OH-terminated amorphous SiO2 (4.1 OH nm⁻²), reaction tBuCOOH → O2CtBu* + H* (by O-H scission, opening one of the surface's Si-O bonds; tBuCOOH = pivalic acid), 1.45 nm² slab cell, gas phase at 10 Pa / transition-state theory on HSE06-D3(BJ)//r2SCAN+rVV10 (remark: r2SCAN+rVV10 missed its lab check on sticking probabilities; one patch of a glass that a learned potential made; the slab has a lower form; with estimated vibrations) / base-10 logarithm of the unimolecular rate constant from the adsorbed state in s⁻¹ at 250 °C -0.1
bilayer of α-In2Se3-type Ga2S3 (fourfold side down) on α-In2Se3-type Ga2S3 (fourfold side up) with its upper layer shifted 5/12 of the cell's long diagonal from AcBbA AbBcA stacking, sites lettered from the bottom, anions in capitals, AcBbA BcCaB is at 1/3 / r2SCAN+rVV10 (remark: not checked against measurements) / total energy with respect to the AcBbA BcCaB configuration 7.57 meV per unit cell / vdW gap d_vdW (atomic plane to atomic plane) 3.242 Å / electrostatic potential step Δφ across the slab (vacuum above minus below) -2.2 mV
amorphous InGaZnO4 of low density (5.53 g/cm³), In atom (neighbours O at 2.03, 2.14, 2.14 and 2.27 Å; H at 1.87 Å; nearest metal Zn at 3.19 Å; 1.87 Å from the defect) at an O vacancy holding one H (charge 0; as H on metal; the missing O was bonded to 2 In and 1 Zn; nearest metals Zn at 1.9 Å, In at 2.2 Å, In at 2.2 Å, In at 3.2 Å and Zn at 3.2 Å) / r2SCAN (remark: a learned potential made the glass; it may ionize in a larger cell; this form is never the stable one in HSE06) / s-projected atomic spin population (PAW sphere) 0.005 electrons / p spin population ρp inside the atom's PAW sphere 0.009 electrons / d-orbital spin population in the atom's PAW sphere 0.002 electrons
initially bare CoSi2(111), ending in a Si-Co-Si trilayer, after adsorbing 3.6 H per nm², reaction 1/2 H2(g) → H(surface), surface area of 1.10 nm² per cell / rev-vdW-DF2//r2SCAN+rVV10 (remark: not checked against measurements) / average reaction energy from zero to this coverage -0.49 eV / avg. reaction energy, initial coverage 0.9 nm⁻², final coverage as stated -0.49 eV
Mo(321) with adsorbed CHCHC / RPBE//rev-vdW-DF2 (remark: the same calculation in rev-vdW-DF2 missed its lab check) / ΔEf [CH4(g)/H2(g) reference] 2.88 eV
β-Si3N4(0001) with 6.0 OH and 6.0 NH per nm², (dimethylamino)trimethylsilane adsorbed, 1.50 nm² cell, gas at 10 Pa / transition-state theory on HSE06-D3(BJ)//r2SCAN+rVV10 (remark: not checked against measurements; the slab has a lower form) / log10(θ) at adsorption-desorption equilibrium for the intact molecule, 250 °C, reactions ignored -4.6
dangling bond on a Ge atom back-bonded to three Ge atoms, with F added, near the interface between Al2O3 and Ge(001), distance from interface 2 0.5 Å, within Ge, underside (001) face adjoining Al2O3 / HSE06 (remark: one site in one model; the site was built around H, so may be tight; a lower structure may be missing; the defect moves or rebonds away from this site; not checked against measurements) / energy gained on binding F from an interstitial site 7.1 Å deep in the Ge (positive if bound), with EF at the Ge valence-band maximum 1.96 eV / energy released on capture of an interstitial F atom from 7.1 Å inside the Ge with the Fermi level midway between the VBM and CBM of Ge 1.48 eV / binding energy relative to interstitial F at a depth of 7.1 Å in the Ge (positive if bound) with the Fermi level at the Ge conduction band minimum 0.81 eV
MgF2(110), reaction Mg* + 2 F* + HCOOH(g) → Mg vacancy + MgF(HCOO)(g) + HF(g) at a top Mg atom (originally bonded to 5 F), surface area of 1.58 nm² per cell / rev-vdW-DF2//r2SCAN+rVV10 (remark: r2SCAN+rVV10 missed its lab check on which materials etch) / overall ΔE per removed atom 5.06 eV
gas-phase reaction ReO3(OiPr) → ReO3H + Me2CO / ωB97M(2)//PBE0-D3(BJ) (remark: not checked against measurements) / reaction enthalpy at 298 K 128.2 kJ mol⁻¹
gas-phase reaction Nb((CH3)3CN)(N(CH3)2)3 → NbH((CH3)3CN)(N(CH3)2)2 + CH3NCH2 / transition-state theory on CCSD(T)//PBE0-D3(BJ) with Lindemann falloff (remark: the same calculation in ωB97M-V missed its lab check on main-group rates; the saddle lies below the separated products) / log₁₀ of the unimolecular rate constant k_uni (s⁻¹) at 300 °C in 100 Pa of N2 -3.1
slab of hexagonal wurtzite ZnO(0001) in contact on both sides with the (0001) surface of short-circuited ruthenium electrodes, 8 cation planes thick, hcp Ru strained to fit the film, abrupt single-domain model, planes counted from the interface that the polarization points away from / r2SCAN+rVV10 (remark: not checked against measurements) / average cation charge from Bader analysis in cation layer 7 1.26 e / average cation charge from Bader analysis in cation layer 8 1.01 e
polar orthorhombic (Pca21) Hf0.5Zr0.5O2 with In on 3.12% of the cation sites and Ta on 3.12% of the cation sites, cell relaxed to zero stress, single Hf15Zr15InTaO64 SQS, all units switched together via the tetragonal structure / HSE06 on r2SCAN+rVV10 geometries (remark: not checked against measurements) / polarization switching barrier 57.9 meV per formula unit
single interstitial Mo atom in a-Zn2SiO4, q = 0, ensemble mean over amorphous models, lowest-energy site in each / r2SCAN+rVV10 on r2SCAN geometries (remark: not checked against measurements; a learned potential made the glass; charge or spin leaves the guest in some cells; an electronic state is unsure) / solution energy with respect to elemental bulk Mo 1.98 eV / solution energy relative to a free Mo atom -4.01 eV
Ir/Ru(10-10) (single adatom) / RPBE (remark: the same calculation in r2SCAN+rVV10 missed its lab check on barriers; the slab's magnetism may be an artefact) / ΔE_hop, easy direction 0.551 eV / adatom migration barrier for hopping in the second most favorable direction 1.108 eV / barrier for replacement of a surface-layer atom by the adatom (exchange process) 1.693 eV
F-doped silicon oxide (SiOF) with 7 at.% F (amorphous Si36F8O68 model), reaction Si-O + NH3 → Si-NH2 + H-O of one molecule with one Si-O bond, scission of a representative 1.62 Å bond, with 4 O around the attacked silicon and 2 Si subtending 142° at the leaving oxygen / r2SCAN+rVV10 (remark: the glass is a bond-switching model; other bonds change too) / change in zero-point energy on forming the prereaction complex from the gas-phase molecule and the empty glass 0.16 eV
(11-20)-cut slab of B4 (wurtzite, P63mc) AlN with 10 cationic layers and vacuum on both sides, +2% in-plane biaxial strain, unpassivated / r2SCAN+rVV10 (remark: not checked against measurements) / cation-plane spacing d(1–2), numbered from the outermost plane, mean of top and bottom 1.277 Å / cation-plane spacing d(2–3), numbered from the outermost plane, mean of top and bottom 1.602 Å / cation-plane spacing d(3–4), numbered from the outermost plane, mean of top and bottom 1.518 Å / cation-plane spacing d(4–5), numbered from the outermost plane, mean of top and bottom 1.540 Å / cation-plane spacing d(5–6), numbered from the outermost plane, mean of top and bottom 1.531 Å
the gas-phase dissociative ionization e⁻ + CHClBr2 → CClBr2 + H⁺ + 2 e⁻ / ωB97M-V//ωB97X-D3(BJ) / thermochemical threshold at 0 K 17.42 eV
copper (110) surface, bare before adsorption, with 11.2 × 10¹⁴ I atoms/cm² adsorbed, surface area of 0.72 nm² per cell / RPBE//r2SCAN+rVV10 (remark: a rebuilt layer, which a real surface needn't reach; r2SCAN+rVV10 missed its lab check on level shifts) / electron work function 5.31 eV / work-function difference, modified minus unmodified surface 1.01 eV
amorphous oxide of Ga and Zn in the atomic ratio 1:2, Zn atom (bonded to 4 O; 3.54 Å from the defect) at interstitial H (charge +1; as a hydroxyl; nearest metals Zn at 2.3 Å, Ga at 2.4 Å, Ga at 2.8 Å, Zn at 3.0 Å and Zn at 3.1 Å) / r2SCAN (remark: not checked against measurements; a learned potential made the glass; includes a lasting rearrangement of the glass; without the cell's charged background, about 0.2 eV higher per unit of positive charge; with the core hole its sign may differ) / initial-state Zn 1s core-level shift (CLS) from the mean Zn binding energy in the defect-free film -0.34 eV / Zn 1s BE shift (initial state only, same atom, defective minus pristine) -0.02 eV
zincblende gallium(III) arsenide, V_Ga–V_As pair, charge -1, spin 1/2, about Cs symmetry, nucleus: Ga with 3 As at 2.47 Å, with the most spin / HSE06 (remark: this charge is never the stable one; the isotropic part lacks core polarization) / ⁶⁹Ga A-tensor eigenvalue of least magnitude 1056 MHz / intermediate-magnitude principal value of the ⁶⁹Ga hyperfine tensor 1058 MHz / ⁶⁹Ga A-tensor eigenvalue of largest magnitude 1284 MHz
TaCr2 in Fd-3m, r2SCAN structure / r2SCAN + Boltzmann transport with a constant mean free path (remark: not checked against measurements) / transverse orbital magnetoresistance ratio averaged over three axes for field times mean free path of 100 T nm 0.36 % / transverse orbital magnetoresistance ratio averaged over three axes for field times mean free path of 1000 T nm 15 % / orbital Δρ∥/ρ0 averaged over three axes at Bℓ = 100 T·nm 0.17 % / orbital Δρ∥/ρ0 averaged over three axes at Bℓ = 1000 T·nm 7.8 %
InPdLu in P-62m, (0001) single crystal, in-plane transport perpendicular to [11-20], fully diffuse surface scattering (p = 0) / r2SCAN + a Boltzmann size-effect model (remark: not checked against measurements; its bulk resistivity comes from a calculation that missed its lab check; the phonons aren't converged) / square-wire resistivity at 295 K and 5 nm linewidth 98.5 μΩ-cm / square-wire resistivity at 295 K and 10 nm linewidth 76.6 μΩ-cm / square-wire resistivity at 295 K and 20 nm linewidth 65.8 μΩ-cm
Mn-on-Al substitutional defect at a CsCl-type NiAl Σ5 (310)[001] symmetric tilt CSL boundary, solute coverage 1.29 atoms/nm² / LDA + Landauer transport (remark: the same calculation in r2SCAN missed its lab check on pure metals' clean boundaries; what a magnetic solute adds depends strongly on the functional; may not be converged) / solute-induced increase in specific grain boundary resistance 0.045 fΩ m² / specific resistance 0.594 fΩ m² / average electron reflection coefficient 37.5 % / G/A (Landauer) 0.6308 ×10¹⁵ S/m²
splitting of a free AsOF3 molecule into neutral AsF3 and O fragments / CCSD(T)//ωB97X-D3(BJ) (remark: not checked against measurements) / bond dissociation energy (BDE) at 0 K 2.96 eV
the gas-phase dissociative ionization e⁻ + Ru(Me-amd)(CO) → Ru(Me-amd) + CO⁺ + 2 e⁻, Me-amd: N,N'-dimethylacetamidinato / ωB97M-V//ωB97X-D3(BJ) (remark: not checked against measurements; a ground state's spin is unsure) / thermochemical threshold at 0 K 16.57 eV
bixbyite indium sesquioxide, Mn_In defect, charge 0, spin 2, on the In site with 6 O at a mean 2.19 Å, about C2 symmetry, nucleus: In with 6 O at 2.14 to 2.25 Å, 3.39 Å from the atom with the most spin, mean of 2 alike / HSE06 (remark: the isotropic part lacks core polarization) / smallest-magnitude principal component of the indium-115 hyperfine interaction 6.77 MHz / ¹¹⁵In A-tensor principal component (middle in magnitude) 7.21 MHz / ¹¹⁵In HFC tensor principal value of greatest magnitude 8.50 MHz
bare RuAl(110) surface, N atom (bonded to 2 C and Si, and to Ru of the surface; one of 2 alike) of intact adsorbed SiH(NMe2)3, surface coverage 1.00 nm⁻² / r2SCAN on r2SCAN+rVV10 geometries (remark: at best metastable, as a reacted form is lower; the hole is probably overscreened in this small cell) / net Bader charge of the core-ionized nitrogen atom, core-hole charge included -1.31 e / Bader electron gain ΔN of the adsorbate in response to core ionization (overestimates the transferred charge) 0.44
N_O defect in a-In-Zn-O (In/Zn = 1/5), former O site (originally 3 × Zn at 1.90/1.91/1.92 Å, 1 × In at 2.30 Å), EF at CB edge, vs. 1/2 N2 and 1/2 O2 / HISS (remark: a learned potential made the glass; not checked against measurements, and a related check on crystals missed; one site in one model; may include the glass's own relaxation) / E_form, charge state +1 6.40 eV / E_form, charge state -1 3.80 eV
the reaction Ti(N(CH3)2)2Cl2* + H* → Ti(N(CH3)2)Cl2* + HN(CH3)2* on Al-terminated γ-TiAl(110) / r2SCAN+rVV10//rev-vdW-DF2 (remark: this method puts whole depositions too far uphill; the slab's lower magnetic state isn't used) / ΔEr (each adsorbed species calculated separately) 0.42 eV
AlCu in C2/m, randomly distributed Cu vacancies, defect-to-lattice-site ratio 12.0:100, corresponding to 24% of the copper positions / PBEsol / density 4.85 g/cm3 / (V − V_perfect)/V_perfect at equal number of lattice sites (uncertainty ≥ 0.5 pp) -5.4 %
single N atom inserted into amorphous Ti37Al27C36, averaged over cells / r2SCAN on a learned potential's geometries (remark: a learned potential made the glass; too high, as those sites weren't relaxed in DFT) / median energy of its other sites above the most stable 2.54 eV
Ga_Si in NiSi2(111) (Si-terminated, top-plane site) / BEEF-vdW on rescaled rev-vdW-DF2 geometries (remark: the same calculation in rev-vdW-DF2 missed its lab check on pure metals) / Ga-on-Si defect formation energy E_f (chemical potentials: gas-phase GaH3 − 3/2 H2 for Ga, elemental solid for Si) -1.71 eV / E_seg (vs. equivalent site 4.6 Å deep, negative when this site is preferred) -0.15 eV